First-principles data

isolated neutral Ge–Cd diatomic system, lowest-energy state found, with respect to the isolated atoms by scalar-relativistic r²SCAN (remark: not checked against measurements; the basis may hold a barely bound electron too tightly) → interatomic potential at 0.35 Å 6329.1 eV
diamond cubic Si (space group No. 227), Cu_Si, charge +1, spin 1, about C3v symmetry, nucleus: Si with 3 Si at 2.35 to 2.36 Å and 1 Cu at 2.42 Å, 2.42 Å from the atom with the most spin by PBEsol on HSE06 geometries (remark: the ground state is unsure; rough, as it's sensitive to the k-mesh; the isotropic part lacks core polarization) → Fermi-contact hyperfine coupling a for silicon-29 -2.80 MHz, ²⁹Si anisotropic hyperfine parameter b (with A∥ = a + 2b) -1.14 MHz
alpha-quartz SiO2 (space group No. 154), (B_Si–C_O) defect complex, charge -1, spin 1, about C1 symmetry, nucleus: Si with 3 O at 1.63 to 1.64 Å and 1 C at 1.78 Å, 1.78 Å from the atom with the most spin by PBEsol on HSE06 geometries → spin-up minus spin-down electron count in the atom's Voronoi cell 0.094 electrons
Al2O3(0001) (α phase, clean surface), surface Al atom (bonded to 5 O; 1.6 Å below the adsorbate-free surface's top heavy atom; one of 2 alike) beside intact adsorbed MoOCl4, surface coverage 0.73 nm⁻² by r²SCAN ΔSCF on r²SCAN+rVV10 geometries (remark: its lab check passed, but had no case like this; partly dissociated, with a bond stretched by over 18%; its calibration, in a metal, may not carry over; a bond of the surface opens) → Al 2p3/2 core-level binding energy (CLBE, from the surface's pre-adsorption vacuum level, aligned to one measured peak) 78.67 eV
the reaction AlH3Br* → AlH3* + Br* on W(110) by r²SCAN+rVV10//rev-vdW-DF2 (remark: the same calculation in rev-vdW-DF2 missed its lab check) → intrinsic activation energy of the surface step, from the adsorbed reactant 0.58 eV
trigonally bonded (sp²) a-BN, one HCl molecule, site of lowest insertion energy in one supercell, nearest atom of the unperturbed glass 2.97 Å from its center, tightest contact H–N 2.17 Å by r²SCAN+rVV10 (remark: not checked against measurements; the glass is a bond-switching model; for the intact gas, which may also react with the glass) → dissolution energy (referenced to the free gas, negative if favorable) -0.43 eV, zero-point energy correction to the solution energy 0.05 eV
asymmetric 27.8° grain boundary (2 -8 7)/(-10 4 1) (Σ13) in CsCl-type RhAl by r2SCAN meta-GGA (remark: a lower structure may exist) → largest Voronoi-vertex distance to the nearest nucleus 2.30 angstrom
O-site Cl in amorphous In-Zn mixed oxide ([In]:[Zn] = 5:1) by r2SCAN meta-GGA (remark: a learned potential made the glass; not checked against measurements; the sites that gave a value needn't be typical) → site-to-site standard deviation of the oxygen vacancy filling energy (from ½Cl2, charge +2 → +1, EF at the conduction band minimum) 0.32 eV, site-to-site standard deviation of the oxygen vacancy filling energy (from ½Cl2, charge 0 → +1, EF at the conduction band minimum) 0.73 eV